First-principles data

crystal; case; method; remark; result
H_i defect in amorphous In-Ge oxide, cation ratio In:Ge = 5:1; 155-atom sample no. 6, Fermi level at the conduction band minimum, against ½H2; DFT (r2SCAN); "a learned potential made the glass; not checked against measurements"; "defect formation energy at the lowest-energy site, q = +1 -1.57 eV; E_form at the most stable site (q = -1, hydride only for q = -1) 1.21 eV"
clean Co(0001); ordered monolayer of the phosphonic acid C18H39O3P (R-PO(OH)2 → RPO3* + H2, R = octadecyl), 3.17 molecules per nm², 1 per cell; rev-vdW-DF2; "this kind of calculation missed its lab check; such tilts were far too large"; cant angle of the chains from the surface normal 59 deg
α-cristobalite SiO2(101) with 4.9 single silanols per nm²; "reaction O-Ge(OMe)3* + Se(SiMe3)2 → O-Ge(OMe)2(Se(SiMe3))* + SiMe3(OMe) (ligand swap with a co-reactant; following O-H* + Ge(OMe)4 → O-Ge(OMe)3* + MeOH; the grafted Ge is bonded to one O of the surface), 1.63 nm² cell"; rev-vdW-DF2//r²SCAN+rVV10; not checked against measurements; "energy barrier relative to the adsorbed reactants 0.72 eV; saddle-point energy relative to the reactant asymptote 0.09 eV; E(TS) − E(adsorbed products) 1.51 eV; overall energy barrier including desorption (largest rise from any state to a subsequent one) 0.72 eV"
Si₃H₈* → SiH₃SiH₂* + SiH₃* on the Ni/Si-terminated NiSi(111) surface with 0.6 iPr-dad nm⁻² preadsorbed; 1.54 nm² cell, iPr-dad: 1,4-diisopropyl-1,4-diazabutadiene; rev-vdW-DF2; "this method missed its lab check on clean surfaces' barriers; a lower path, on which other bonds change too, may exist"; "activation barrier for the back reaction starting from separately adsorbed products 1.96 eV; transition-state energy referenced to the vapour-phase reactant -0.16 eV"